NiNbSi2 (Pmmm) by PBEsol => volume per atom 13.2 Å³ per atom
InGa3AlN5 (P1), P1 atomic arrangement with 60% mixed pairs by GFN1-xTB (tight binding) => volume per atom 13.5 Å³ per atom
Ag2CuBi (P3m1), pressure: 2.5 GPa by PBEsol => volume per atom 18.7 Å³ per atom
YLuAl2O6 (P-3m1) by r2SCAN => volume per atom 11.5 Å³ per atom